DFT results

Formula & Symmetry & Functional & Result & experiment \\
\hline
ScSi & Pnma & DFT (r2SCAN) & electron-phonon coupling parameter λ$_{ep}$ 0.22; relative contribution of the three lowest phonon branches to λ 17 %; superconducting T$_c$ 0.00 K; anisotropic superconducting transition temperature 0.00 K; phonon-enhanced Sommerfeld coefficient 2.6 mJ/(K² mol of formula units); total density of states at E$_F$ (spin up + spin down) 0.45 per eV per atom & - \\
LuRh$_2$ Laves phase & - & DFT (r2SCAN) & electron-phonon coupling parameter λ$_{ep}$ 0.33; relative contribution of the three lowest phonon branches to λ 24 %; superconducting T$_c$ 0.00 K; anisotropic superconducting transition temperature 0.00 K; phonon-enhanced Sommerfeld coefficient 4.6 mJ/(K² mol of formula units); total density of states at E$_F$ (spin up + spin down) 0.49 per eV per atom & superconducting temperature = 1.3 K (Laves) \\
YSc$_4$Pd$_5$ & P4/mmm & DFT (r2SCAN) & electron-phonon coupling parameter λ$_{ep}$ 0.30; relative contribution of the three lowest phonon branches to λ 22 %; superconducting T$_c$ 0.00 K; anisotropic superconducting transition temperature 0.00 K; phonon-enhanced Sommerfeld coefficient 16 mJ/(K² mol of formula units); total density of states at E$_F$ (spin up + spin down) 0.53 per eV per atom & - \\
L12 ScAl$_3$ & - & DFT (r2SCAN) & electron-phonon coupling parameter λ$_{ep}$ 0.20; relative contribution of the three lowest phonon branches to λ 24 %; superconducting T$_c$ 0.00 K; anisotropic superconducting transition temperature 0.00 K; phonon-enhanced Sommerfeld coefficient 3.3 mJ/(K² mol of formula units); total density of states at E$_F$ (spin up + spin down) 0.29 per eV per atom & - \\
Pr2Ni2In & P4/mbm & DFT (r2SCAN) & electron-phonon coupling parameter λ$_{ep}$ 0.52; relative contribution of the three lowest phonon branches to λ 16 %; superconducting critical temperature T$_c$ in the absence of 4f moments 0.99 K; anisotropic superconducting T$_c$ neglecting 4f magnetic moments 1.0 K; superconducting transition temperature from the McMillan equation without 4f moments 1.1 K; superconducting transition temperature from the Allen–Dynes equation without 4f moments 1.1 K & - \\
ZrTa$_2$N & P4/nmm & DFT (r2SCAN) & electron-phonon coupling parameter λ$_{ep}$ 0.56; relative contribution of the three lowest phonon branches to λ 31 %; superconducting T$_c$ 2.0 K; anisotropic superconducting transition temperature 2.4 K; T$_c$^McMillan 2.3 K; Allen–Dynes T$_c$ 2.3 K & - \\
Ni$_2$CuAl & P4/mmm & DFT (r2SCAN) & electron-phonon coupling parameter λ$_{ep}$ 0.11; relative contribution of the three lowest phonon branches to λ 46 %; superconducting T$_c$ 0.00 K; anisotropic superconducting transition temperature 0.00 K; phonon-enhanced Sommerfeld coefficient 2.2 mJ/(K² mol of formula units); total density of states at E$_F$ (spin up + spin down) 0.21 per eV per atom & - \\
Ti$_4$AlCN$_2$ & P6$_3$/mmc & DFT (r2SCAN) & electron-phonon coupling parameter λ$_{ep}$ 0.45; relative contribution of the three lowest phonon branches to λ 5 %; superconducting T$_c$ 1.6 K; anisotropic superconducting transition temperature 1.7 K; T$_c$^McMillan 1.9 K; Allen–Dynes T$_c$ 1.9 K & - \\
Ni$_3$Sn$_4$ & C2/m & PBEsol with spin–orbit coupling & electron-phonon coupling parameter λ$_{ep}$ 0.25; relative contribution of the three lowest phonon branches to λ 21 %; superconducting T$_c$ 0.00 K; anisotropic superconducting transition temperature 0.00 K; phonon-enhanced Sommerfeld coefficient 7.9 mJ/(K² mol of formula units); total density of states at E$_F$ (spin up + spin down) 0.38 per eV per atom & - \\
rock-salt YSb & Fm$\bar{3}$m & DFT (r2SCAN) & electron-phonon coupling parameter λ$_{ep}$ 0.09; relative contribution of the three lowest phonon branches to λ 29 %; superconducting T$_c$ 0.00 K; anisotropic superconducting transition temperature 0.00 K; phonon-enhanced Sommerfeld coefficient 0.55 mJ/(K² mol of formula units); total density of states at E$_F$ (spin up + spin down) 0.11 per eV per atom & - \\
RhPdGe$_2$ & Pmc2$_1$ & DFT (r2SCAN) & electron-phonon coupling parameter λ$_{ep}$ 0.49; relative contribution of the three lowest phonon branches to λ 37 %; superconducting T$_c$ 0.83 K; anisotropic superconducting transition temperature 1.1 K; T$_c$^McMillan 0.98 K; Allen–Dynes T$_c$ 1.0 K & - \\
HfGe & Fm$\bar{3}$m & PBEsol with spin–orbit coupling & electron-phonon coupling parameter λ$_{ep}$ 0.19; relative contribution of the three lowest phonon branches to λ 67 %; superconducting T$_c$ 0.00 K; anisotropic superconducting transition temperature 0.00 K; phonon-enhanced Sommerfeld coefficient 1.0 mJ/(K² mol of formula units); total density of states at E$_F$ (spin up + spin down) 0.18 per eV per atom & - \\